Calculated properties

RPBE//r²SCAN+rVV10 run on initially unpassivated copper (111) surface with nitrogen adsorbed to an areal density of 9.1 atoms/nm², removal of one surface atom as Cu(g), 0.66 nm² surface cell (remark: not checked against measurements; a rebuilt layer, which a real surface needn't reach; an upper bound; r2SCAN+rVV10's magnetism here may be an artefact) finished: E_removal (easiest site found, any ligands from the surface) = 3.11 eV
RPBE//r²SCAN+rVV10 run on H-covered Si(111) at 10.4 H atoms/nm², starting from the clean (2×2) reconstruction with adatoms and rest atoms, removal of one surface atom as SiH3(g), 1.53 nm² surface cell (remark: not checked against measurements; a rebuilt layer, which a real surface needn't reach; an upper bound) finished: E_removal (easiest site found, any ligands from the surface) = 2.62 eV
r²SCAN+rVV10 run on initially bare Al(110), after adsorbing 17.8 S per nm², removal of one surface atom as Al(g), 0.90 nm² cell (remark: not checked against measurements; a rebuilt layer, which a real surface needn't reach; an upper bound) finished: E_removal (easiest site found, any ligands from the surface) = 4.50 eV
HSE06//r²SCAN+rVV10 run on initially clean m-HfO₂(001) after O → 2 F exchange at 11.4 O/nm² (rearranged structure), removal of one surface atom as HfF4(g), 1.05 nm² surface cell (remark: not checked against measurements; a rebuilt layer, which a real surface needn't reach; an upper bound) finished: E_removal (easiest site found, any ligands from the surface) = 5.06 eV